Calculated properties

Q: What does HSE06 give for Ge substituting for Sb (site 4 of 6) in In5Al3Sb8 (space group Amm2) (1 in 16)?
A: The computed widest gap near the Fermi level is 0.784 eV and the computed gap between filled and empty levels is 0.000 eV.

Task: estimate the HSE06 result for BiYO4 (space group P2/c) (remark: doubtful: this method may have relaxed the cell to another structure than the given one).
Answer: computed widest gap near the Fermi level 2.940 eV and computed gap between filled and empty levels 2.515 eV